Calculated properties

Q: What does r²SCAN give for the Mn-Pd-Au compound MnPd12Au5 [C2/m]?
A: The plasma frequency is 5.09 eV, the rms Fermi velocity is 4.18 ×10⁵ m/s, the resistivity times mean free path is 10.9 ×10⁻¹⁶ Ω m², the lowest plasma frequency is 4.90 eV, the highest plasma frequency is 5.28 eV and the resistivity times mean free path along best axis is 9.83 ×10⁻¹⁶ Ω m².